Computed values

Calculations on Si₃CGe₂ (space group I4̄m2) (uniaxial strain ∥ [110]: -3.6%) with GGA-PBEsol yield a calculated energy band gap of 0.00 eV.
With DD-r2SCANH, we obtain for Mg3ZnCl8 (space group C2) a calculated energy band gap of 8.88 eV.
Calculations on NbTa₂C₂N (space group Cm) with HSE yield a calculated energy band gap of 0.00 eV.
With LDA, we obtain for Ag4Zn2Si2Se3S5 (space group P1) (+4.5% uniaxial strain along [100], other dimensions held) a calculated energy band gap of 0.97 eV.
With rVV10, we obtain for zirconium ditelluride (ZrTe₂) (space group P6₃mc) (constrained to the TiTe₂ lattice) a calculated energy band gap of 0.00 eV.
With HSE12s, we obtain for Ga₃Co₄Ge (space group P4/mmm) a calculated energy band gap of 0.00 eV.
With HSE03, we obtain for VTa₂Si₂Ge (space group Cmmm) a calculated energy band gap of 0.00 eV.
With WC, we obtain for Sc₃YS₈ (space group P1) a calculated energy band gap of 1.40 eV.